Simulation summary

Formula & Symmetry & Functional & Heat of formation [eV atom⁻¹] \\
\hline
CuMg₁₄AlO₁₆ & Pmmm, #47 & DFT (r2SCAN) & -2.83 \\
NiAlO(AsO₄) & P1̄, #2 & r2SCAN+U & -2.03 \\
AlTi₄Ge₂AsO₁₆ & Pmma, #51 & DFT (r2SCAN) & -2.62 \\
Cu2Al2Si5Se8S2 & C2 & r2SCAN+rVV10 & -0.56 \\
schafarzikite-type zinc antimonite & - & DFT (r2SCAN) & -1.48 \\
V2W8Mo2O35 & P-1 & r2SCAN+rVV10 & -2.30 \\
In₁₆RuMo₇O₄₈ & Cmmm, #65 & r2SCANh & -1.80 \\
PdCu₅Sb₃ & Pmmn, #59 & DFT (r2SCAN) & -0.06 \\
Y₃NiSb₃ & P3m1, #156 & DFT (r2SCAN) & -1.21 \\
GeSeS & P2₁/c, #14 & r2SCAN+rVV10 & -0.34 \\
BaBON & R3c, #161 & hybrid DFT (HSE06) & -1.96 \\
Hg₄Te₂SeS & I4̄2m, #121 & r2SCAN+rVV10 & -0.17 \\